Calculated properties

At the HSE06 level, interstitial H near the orthorhombic HfO2(100)/amorphous Al2O3 interface (0.2 Å into the amorphous Al2O3 from interface 1, bonded to 1 O at charge +1, bonded to 2 Al at charge -1, Fermi level at the VBM of orthorhombic HfO2, against H2 molecules) (remark: one site in one model; not checked against measurements) shows a formation energy for a defect charge of +1 of -3.11 eV. According to rev-vdW-DF2, the AcBbA BcCaB to AcBbA CaAbC sliding transition in a bilayer of α-In2Se3-type Al2Se3 with the fourfold sides facing (stacking written from the bottom layer up, anion sites capitalized) (remark: not checked against measurements; sensitive to the choice of valence shells) has an interlayer binding energy Eb of 16.33 meV/Å² and an interlayer shear strength of 264 MPa. According to harmonic transition-state theory on RPBE//rev-vdW-DF2, the reaction Si3H8* → SiH3SiH2* + SiH3* on Si-terminated MnP-type RhSi(011) (axes b < a < c) precovered with 4.4 CH2CHCH2 per nm² (1.58 nm² surface supercell) (remark: the layer rearranges into a higher form than its reference, and a lower one may exist; no saddle, and the path may rise further) has a log10 of the backward rate constant in site⁻¹ s⁻¹ at 300 °C and unit coverages of -6.3. According to PBEsol, the band of the O-H stretch of OH bonded to Hf and Zr (one mode per cell) at the reacting site after the step O-H* + ZrCl4 → O-ZrCl3* + HCl on hydroxylated (-111) face of monoclinic-phase HfO2 with singly coordinated OH at 2.3 nm⁻² and bridging OH at 2.3 nm⁻² (1.3 nm² supercell) (remark: such values missed their lab check in r2SCAN+rVV10; the product may have lower forms) has a harmonic normal-mode frequency of 3650 cm-1. At the PBEsol on HSE06 geometries level, substitutional Y on the Zr site neighboring substitutional Nb on the Zr site in monoclinic ZrO2 (charge +1, spin 1/2, about C1 symmetry, nucleus: O with 3 Zr at 2.03 to 2.17 Å, 2.77 Å from the atom with the most spin) shows an isotropic hyperfine interaction with the oxygen-17 nucleus of -5.93 MHz, an anisotropic ¹⁷O hyperfine coupling constant b (A∥ = a + 2b) of -12.8 MHz, a quadrupolar coupling constant χ of oxygen-17 of -1.38 MHz and a Voronoi atomic spin population ρ of 0.083 electrons. At the PBEsol level, Sc2Al in amorphous form (structure obtained by quenching the liquid) (remark: a learned potential made the glass) shows an electronic density of states at the Fermi energy of 1.2 states/(eV atom) and a destabilization relative to the P63/mmc crystal of 0.162 eV atom⁻¹. At the r2SCAN+rVV10 level, the reaction Cr(CO)6 → Cr(CO)5* + CO (neutral ligand's displacement) on hydroxylated alpha-Al2O3 (0001) surface with 15.3 bridging OH groups per square nanometre (surface cell area 1.37 nm²) (remark: the saddle may be that of another motion) shows a zero-point energy correction to the activation energy from the adsorbed state of -0.07 eV and a difference in zero-point energy between the transition state and the separated reactants of -0.05 eV. At the ωB97M-V//r2SCAN+rVV10 level, the reaction SiCl4(g) → SiCl3* + Cl* (dissociative adsorption) at two neighbouring top atoms (bare Si and bare Si) on otherwise H-covered 4H-SiC(0001) (0.98 nm² cell) (remark: not checked against measurements; its electronic state is in doubt) shows a reaction energy ΔE, separated reactants → product of -3.23 eV. According to ωB97M-V/SMD//B3LYP-D4, the Si-C bond of SiF3-CH2Cl cleaved by water in aqueous solution (a cluster model of an as-made or plasma-treated low-k film) (model with 3 extra explicit waters, reacting associatively in pure water) (remark: this method missed its lab check) has a gas-phase electronic term ΔE‡_gas of the Gibbs energy of activation at 25 °C of 145.1 kJ/mol, a continuum solvation contribution to ΔG‡ at 25 °C of -52.1 kJ/mol, a ΔZPVE term in ΔG‡ (25 °C) of -3.9 kJ/mol, a thermal enthalpy contribution to the Gibbs free energy of activation at 25 °C of -1.1 kJ/mol and an entropic contribution (−TΔS‡) to the Gibbs free energy of activation at 25 °C of 46.8 kJ/mol. According to HSE06, an N dangling bond (backed by three Ga) with added F near the interface of SiO2 on the polar faces of GaN (1.1 Å into the GaN from interface 2, the N face, (000-1), of GaN against SiO2) (remark: one site in one model; one charge is only metastable; a lower structure may be missing; the carrier is trapped on other atoms nearby; this method missed its lab check) has a thermodynamic charge transition level ε(+2/+1) referenced to the GaN valence band maximum of -0.52 eV. According to PBEsol on HSE06 geometries, substitutional Ir on the Ga site in ZnGaInO4 [P2/m] (Ga and Zn ordered in rows, charge 0, spin 1, about Cs symmetry, nucleus: Ir with 5 O at 2.02 to 2.10 Å, part of the defect and with the most spin) (remark: transition-metal guests' couplings missed their lab check; the orbital term is left out, and may be large; the isotropic part lacks core polarization) has an anisotropic ¹⁹³Ir hyperfine constant b (A∥ = a + 2b) of -20.8 MHz. At the binary-encounter-Bethe (BEB) theory on G0W0 levels//ωB97X-D3(BJ) level, gaseous CHCl (name: chloromethylene) (remark: not checked against measurements; a ground state's spin is unsure) shows a peak position of the electron-impact ionization cross section of 70 eV. At the r2SCAN+rVV10 level, polar orthorhombic (Pca21) Hf0.5Zr0.5O2 with S on 1.56% of the anion sites (zero external stress, single Hf16Zr16O63S SQS cell, concerted ferroelectric switching via tetragonal geometry) (remark: this method missed its lab check; real films switch at far lower fields) shows an ideal coercive field from the steepest point of the switching energy profile, forward of 13.5 MV/cm and an intrinsic coercive field from max. dE/dP along the path, backward switching of 14.2 MV/cm. According to HSE06, substitutional Pd on the Al site in AlInP2 [P-4m2] has a nearest-neighbour Pd–P distance, charge state +1 of 2.32 Å, a Pd off-site displacement, q = +1 of 0.27 Å, a nearest-neighbour Pd–P distance, charge state 0 of 2.33 Å, a Pd off-site displacement, q = 0 of 0.25 Å, a nearest-neighbour Pd–P distance, charge state -1 of 2.38 Å and a Pd off-site displacement, q = -1 of 0.01 Å. At the optB88-vdW//rev-vdW-DF2 level, SiH2Cl2* → SiHCl2* + H* over Si-terminated NbSi2(10-12) in the presence of 7.8 CH3 per nm² (1.53 nm² surface supercell) (remark: the same calculation in rev-vdW-DF2 missed its lab check on clean surfaces' barriers; the surface itself rearranges; it may split as it lands; the layer rearranges into a higher form than its reference, and a lower one may exist; may include a further rebuilding of the surface; the barrier may be far too high, as the top wasn't joined to the reactant; no saddle, as the path falls straight to the products) shows a ΔE_max of the proposed path vs. adsorbed reactant of 1.00 eV. According to rev-vdW-DF2, the reaction MoO2I2* + B* → MoO2I* + BI* on Mo(110) precovered with 23.2 B per nm² (1.12 nm² surface supercell) (remark: this method missed its lab check on clean surfaces' barriers; the path may rise further; only an estimate, as no saddle converged) has an Ea relative to separately adsorbed reactants of 0.72 eV.